Simulation summary

hybrid DFT (HSE06) predicts that the O-vacancy pair (O_N–V_B) in zinc blende boron nitride (charge +1, spin 3/2, about C3v symmetry, nucleus: B with 4 N at 1.53 to 1.57 Å, 1.53 Å from the atom with the most spin, mean of 3 alike) (remark: a state with opposed spins is lower; not HSE06's ground state; in a test radical the isotropic part was over 25% off the all-electron value) has a smallest-magnitude principal value of the ¹¹B hyperfine tensor of -5.34 MHz, a middle ¹¹B hyperfine tensor eigenvalue (ordered by magnitude) of -8.20 MHz, a ¹¹B hyperfine tensor eigenvalue of largest magnitude of -9.14 MHz and a part of the ¹¹B hyperfine constant a_iso due to core-electron spin polarization of 0.60 MHz.